DFT results

Calculations on the reaction SO2F2(g) → SO2F(g) + F(g) with CCSD(T)//ωB97X-D3(BJ) (remark: not checked against measurements) yield a bond dissociation energy at 0 K of 4.54 eV. With CCSD(T)//ωB97X-D3(BJ), we obtain for the reaction InH3(PH3)(g) → InH2(PH3)(g) + H(g) (remark: not checked against measurements) a bond dissociation energy at 0 K of 3.10 eV.